GaxAl1−xSb (x = 0.889) [F-43m], random solid solution
functional: r2SCAN+rVV10
enthalpy of mixing: 1.4 meV atom⁻¹
interaction parameter Ω: 0.029 eV per shared site
density: 5.43 g cm⁻³
relative volume of mixing ΔV_mix/V_Vegard: 0.0 %

InxAl1−xN (x = 0.25) [P63mc], random solid solution
functional: DFT (r2SCAN)
enthalpy of mixing: 53.1 meV atom⁻¹
interaction parameter Ω: 0.566 eV per shared site
density: 4.53 g cm⁻³
relative volume of mixing ΔV_mix/V_Vegard: -0.2 %